monoclinic ordered Sc0.125Al0.875N in Cm, Si_i defect, ordered phase of the alloy
functional: DFT (r2SCAN)
remark: the guest may have taken a host atom's site; this charge state isn't settled
distance from the Si atom to its nearest neighbour, N (charge +4): 1.70 Å
distance from the Si atom to its nearest neighbour, N (charge +3): 1.70 Å

monoclinic ordered Ga0.125Al0.875N in Cm, Si_N defect, ordered alloy, substitution at a 2a site surrounded by 3 aluminum and 1 gallium atoms, on average 1.91 Å away
functional: hybrid DFT (HSE06)
remark: this charge state isn't settled
distance from the Si atom to its nearest neighbour, N (charge +5): 1.83 Å
displacement of the Si atom from the lattice site (charge +5): 1.60 Å
distance from the Si atom to its nearest neighbour, Ga (charge +2): 2.35 Å
displacement of the Si atom from the lattice site (charge +2): 0.14 Å
distance from the Si atom to its nearest neighbour, Al (charge +1): 2.27 Å
displacement of the Si atom from the lattice site (charge +1): 0.09 Å